First-principles data

## Hf4ScN5 (I4/m)
r²SCAN results
formation energy: -1.99 eV/atom

## ZnSnSb1.25P0.75 (I-42d), random alloy
r²SCAN+rVV10 results
formation energy: -0.11 eV/atom